First-principles data

crystal & system & functional & remark & result \\
\hline
amorphous gallium-zinc oxide (5:1 Ga:Zn) & O atom (bonded to 3 Ga; 3.56 Å from the defect) at an O vacancy (charge +2; the missing O was bonded to 3 Ga; nearest metals Ga at 1.8 Å, Ga at 1.9 Å, Ga at 2.6 Å, Ga at 3.2 Å and Ga at 3.3 Å) & HSE06 on r2SCAN geometries & such values missed their lab check; a learned potential made the glass; includes a lasting rearrangement of the glass & ¹⁷O quadrupolar coupling constant C_Q 5.87 MHz \\
amorphous In-Ga-Zn oxide (In:Ga:Zn = 4:1:1) & O atom (bonded to 2 In and 2 Zn at 1.97 to 2.31 Å), defect-free, quenched sample 5 & LAK on r2SCAN geometries & such values missed their lab check; a learned potential made the glass & ¹⁷O quadrupolar coupling constant C_Q -2.76 MHz \\
amorphous indium-zinc oxide (2:1 In:Zn) & O atom (bonded to 3 In and 1 Zn; 3.65 Å from the defect) (the higher in coupling of 2 such) at interstitial H (charge -1; as a hydroxyl; nearest metals Zn at 2.5 Å, In at 2.5 Å, Zn at 2.5 Å, In at 2.9 Å and Zn at 3.1 Å) & r2SCAN & such values missed their lab check; a learned potential made the glass; it may ionize in a larger cell; metals trap two of the electrons, and in HSE06 such forms are almost never as stable as charge +1 & ¹⁷O quadrupolar coupling constant C_Q 1.98 MHz; EFG asymmetry parameter η 0.26 \\
amorphous 3:2:1 indium-gallium-zinc oxide & O atom (bonded to 3 In and 1 Ga; 3.53 Å from the defect) at interstitial H (charge +1; as a hydroxyl; nearest metals Ga at 2.4 Å, Zn at 2.7 Å, In at 2.7 Å, Ga at 2.8 Å and In at 3.2 Å) & LAK on r2SCAN geometries & such values missed their lab check; a learned potential made the glass & ¹⁷O quadrupolar coupling constant C_Q 3.44 MHz \\
amorphous 1:3:2 indium-gallium-zinc oxide & O atom (bonded to 2 In, 1 Ga and 1 Zn; 2.79 Å from the defect) at an O vacancy holding one H (charge +1; as H on metal; the missing O was bonded to 2 In, 1 Ga and 1 Zn; nearest metals In at 2.0 Å, Zn at 2.1 Å, In at 2.4 Å, Ga at 3.0 Å and Ga at 3.3 Å) & LAK on r2SCAN geometries & such values missed their lab check; a learned potential made the glass & ¹⁷O quadrupolar coupling constant C_Q 3.16 MHz \\
In2O3 in the amorphous phase & O atom (bonded to 3 In at 2.08 to 2.17 Å), pristine, quenched model 7 & r2SCAN with semicore states & such values missed their lab check; a learned potential made the glass & ¹⁷O quadrupolar coupling constant C_Q 5.48 MHz \\
amorphous Ga-Zn oxide (Ga:Zn = 2:1) & O atom (bonded to 3 Ga; 3.49 Å from the defect) at an O vacancy (charge +2; the missing O was bonded to 2 Ga and 2 Zn; nearest metals Ga at 2.1 Å, Zn at 2.2 Å, Ga at 2.4 Å, Ga at 3.5 Å and Zn at 3.5 Å) & r2SCAN & such values missed their lab check; a learned potential made the glass; includes a lasting rearrangement of the glass & ¹⁷O quadrupolar coupling constant C_Q 4.74 MHz; EFG asymmetry parameter η 0.16 \\
amorphous In-Ga oxide (In:Ga = 2:1) & O atom (bonded to 3 In and 1 Ga at 2.08 to 2.25 Å), defect-free, quenched sample 3 & LAK on r2SCAN geometries & such values missed their lab check; a learned potential made the glass & ¹⁷O quadrupolar coupling constant C_Q 1.40 MHz \\
amorphous gallium-zinc oxide (1:2 Ga:Zn) & O atom (neighbours Ga at 1.85 Å (which has 4 O), Ga at 1.90 Å (4 O), Zn at 1.94 Å (4 O); 2.88 Å from the defect) at an O vacancy (charge +2; the missing O was bonded to 1 Ga and 3 Zn; nearest metals Zn at 2.1 Å, Ga at 2.3 Å, Zn at 2.5 Å, Zn at 2.7 Å and Zn at 2.9 Å) & HSE06 on r2SCAN geometries & such values missed their lab check; a learned potential made the glass; includes a lasting rearrangement of the glass & ¹⁷O quadrupolar coupling constant C_Q 6.42 MHz; EFG asymmetry parameter η 0.69 \\
amorphous 10:1:1 indium-gallium-zinc oxide & O atom (bonded to 3 In at 2.04 to 2.11 Å), pristine, quenched model 6 & r2SCAN with semicore states & such values missed their lab check; a learned potential made the glass & ¹⁷O quadrupolar coupling constant C_Q 5.52 MHz \\
amorphous indium-gallium oxide (1:1 In:Ga) & O atom (bonded to 1 In and 2 Ga at 1.84 to 2.07 Å), pristine, quenched model 8 & LAK on r2SCAN geometries & such values missed their lab check; a learned potential made the glass & ¹⁷O quadrupolar coupling constant C_Q 5.61 MHz \\
amorphous In-Ga-Zn oxide (In:Ga:Zn = 5:1:3) & O atom (bonded to 4 In; 2.97 Å from the defect) at an O vacancy holding one H (charge +1; as H on metal; the missing O was bonded to 2 In and 2 Zn; nearest metals Zn at 1.9 Å, Zn at 2.0 Å, In at 2.2 Å, In at 2.4 Å and Ga at 3.3 Å) & HSE06 on r2SCAN geometries & such values missed their lab check; a learned potential made the glass & ¹⁷O quadrupolar coupling constant C_Q 2.82 MHz \\
amorphous Ga-Zn oxide (Ga:Zn = 1:5) & O atom (bonded to 1 Ga and 3 Zn at 1.88 to 2.01 Å), defect-free, quenched sample 7 & LAK on r2SCAN geometries & such values missed their lab check; a learned potential made the glass & ¹⁷O quadrupolar coupling constant C_Q 1.39 MHz \\
amorphous gallium-zinc oxide (1:1 Ga:Zn) & O atom (neighbours Ga at 1.82 Å (which has 4 O), Zn at 1.91 Å (4 O), Zn at 1.98 Å (4 O); 3.44 Å from the defect) at an O vacancy holding two H (charge 0; as two H on metals; the missing O was bonded to 2 Ga and 1 Zn; nearest metals Ga at 1.8 Å, Ga at 1.9 Å, Zn at 2.4 Å, Zn at 2.6 Å and Ga at 3.4 Å) & LAK on r2SCAN geometries & such values missed their lab check; a learned potential made the glass; includes a lasting rearrangement of the glass & ¹⁷O quadrupolar coupling constant C_Q 3.53 MHz; EFG asymmetry parameter η 0.85 \\
amorphous 1:4:1 indium-gallium-zinc oxide & O atom (bonded to 3 Ga; 3.60 Å from the defect) at interstitial H (charge -1; as H on metal; nearest metals Ga at 1.7 Å, Ga at 1.8 Å, Ga at 2.7 Å, Ga at 2.9 Å and Zn at 3.2 Å) & HSE06 on r2SCAN geometries & such values missed their lab check; a learned potential made the glass; usually not the lowest form at this charge & ¹⁷O quadrupolar coupling constant C_Q 5.67 MHz \\
amorphous InGaZnO4 cooled from the melt at 3 K/ps & O atom (bonded to 2 In and 1 Ga; to 2 In, 1 Ga and 1 Zn without the defect; 2.74 Å from the defect) at an O vacancy holding one H (charge +1; as H on metal; the missing O was bonded to 2 In and 2 Zn; nearest metals Zn at 1.9 Å, In at 2.0 Å, Zn at 2.3 Å, In at 2.4 Å and Ga at 3.4 Å) & r2SCAN & such values missed their lab check; a learned potential made the glass & ¹⁷O quadrupolar coupling constant C_Q -4.05 MHz; EFG asymmetry parameter η 0.51 \\